Simulation summary

Task: estimate the DFT-r2SCAN result for TiTaFe$_{2}$ in P4/mmm.
Answer: bulk modulus 165 GPa

Q: What does r²SCAN+rVV10 give for C$_{13}$H$_{9}$BrO in P$\bar{1}$?
A: The nearest neighbours (C–H) is 1.08 Å, the nearest neighbours (C–O) is 1.23 Å, the nearest neighbours (C–C) is 1.38 Å and the nearest neighbours (C–Br) is 1.90 Å.

Task: estimate the DFT-r2SCAN result for Sc$_{4}$FeCo in P4/mmm.
Answer: formation energy -0.10 eV per atom

Task: estimate the DFT-r2SCAN result for PbSn(PO$_{4}$)$_{2}$ in P2$_{1}$/c.
Answer: bulk over shear modulus 1.49, longitudinal sound speed 4.69 km/s, transverse sound speed 2.79 km/s, mean sound speed 3.09 km/s, Debye temperature 389 K and minimum lattice thermal conductivity 1.0 W/(m K)